Computed values

## Zr$_3$TiSe$_8$ (R$\bar{3}$m)
HSE06+D3(BJ) results
calculated E$_g$ (direct): 0.603 eV